compound  space group  functional  result
YAgSe2  P3m1  r2SCAN+rVV10  stiffness coefficient c11 94.7 GPa; stiffness coefficient c12 45.3 GPa; stiffness coefficient c13 44.7 GPa; stiffness coefficient c33 84.7 GPa; stiffness coefficient c44 3.3 GPa; stiffness coefficient c14 -1.0 GPa
Nb1 Sb1 Ti1  #139  r²SCAN  resistivity × MFP, worst axis 43.2 ×10⁻¹⁶ Ω m²